{"compound": "intermetallic Ta2Ru", "space_group": "I4/mmm, no. 139", "method": "r2SCAN meta-GGA", "resistivity from phonons at 300 K (in the basal plane) [μΩ cm]": 38.75, "resistivity from phonons at 300 K (along c) [μΩ cm]": 59.04, "electron-phonon coupling constant λ": 1.577, "electrons' mean free path at 300 K [nm]": 3.569}
{"compound": "titanium tantalum carbide (Ti7TaC4)", "space_group": "R3m, no. 160", "method": "r2SCAN meta-GGA", "remark": "doubtful", "resistivity from phonons at 300 K (in the basal plane) [μΩ cm]": 57.40, "resistivity from phonons at 300 K (along c) [μΩ cm]": 66.29, "electron-phonon coupling constant λ": 0.520, "electrons' mean free path at 300 K [nm]": 7.930}
{"compound": "intermetallic Ca2Au", "space_group": "I4/mmm, no. 139", "system": "lattice fixed to that of Ca2Rh", "method": "r2SCAN meta-GGA", "resistivity from phonons at 300 K (in the basal plane) [μΩ cm]": 10.64, "resistivity from phonons at 300 K (along c) [μΩ cm]": 9.442, "electron-phonon coupling constant λ": 0.231, "electrons' mean free path at 300 K [nm]": 13.66}
{"compound": "intermetallic MoPdZn2", "space_group": "P4/mmm, no. 123", "system": "lattice fixed to that of NbPdZn2", "method": "GGA-PBEsol", "remark": "doubtful: it relaxed to a cell whose proportions differ from the given one's by over 8%", "resistivity from phonons at 300 K (in the basal plane) [μΩ cm]": 21.22, "resistivity from phonons at 300 K (along c) [μΩ cm]": 25.37, "electron-phonon coupling constant λ": 0.619, "electrons' mean free path at 300 K [nm]": 4.575}
{"compound": "intermetallic HfRh2Pd", "space_group": "P4/mmm, no. 123", "method": "r2SCAN meta-GGA", "resistivity from phonons at 300 K (in the basal plane) [μΩ cm]": 13.36, "resistivity from phonons at 300 K (along c) [μΩ cm]": 13.48, "electron-phonon coupling constant λ": 0.328, "electrons' mean free path at 300 K [nm]": 7.498}
{"compound": "CaNiGa6", "space_group": "P4/mmm", "system": "on the lattice of CaAuGa6", "method": "GGA-PBEsol", "resistivity from phonons at 300 K (in the basal plane) [μΩ cm]": 15.49, "resistivity from phonons at 300 K (along c) [μΩ cm]": 46.26, "electron-phonon coupling constant λ": 0.546, "electrons' mean free path at 300 K [nm]": 7.379}
{"compound": "CaRhAl4Si2", "space_group": "P4/mmm", "method": "r2SCAN meta-GGA", "resistivity from phonons at 300 K (in the basal plane) [μΩ cm]": 21.85, "resistivity from phonons at 300 K (along c) [μΩ cm]": 45.80, "electron-phonon coupling constant λ": 0.251, "electrons' mean free path at 300 K [nm]": 12.68}
{"compound": "scandium aluminum oxide (Sc3AlO)", "space_group": "P63/mmc, no. 194", "method": "r2SCAN meta-GGA", "resistivity from phonons at 300 K (in the basal plane) [μΩ cm]": 163.6, "resistivity from phonons at 300 K (along c) [μΩ cm]": 45.11, "electron-phonon coupling constant λ": 0.428, "electrons' mean free path at 300 K [nm]": 2.090}